Computed values

formula & system & method & remark & shortest Mo–Mo bond length [Å] & longest Mo–Mo bond length [Å] & interatomic distance of the Mo-Cl bond (substrate to adsorbate) [Å] \\
\hline
uncovered (110) face of molybdenum & surface Mo atom (bonded to 10 Mo, and to Cl of the adsorbate; 0.1 Å above the adsorbate-free surface's top heavy atom; one of 3 alike) beside reacted ClF3 (split into Cl (on Mo) and 3 × F (on Mo)), 0.89 nm⁻² coverage & r2SCAN+rVV10 & other products may be lower & 2.54 & 3.19 & 2.50 \\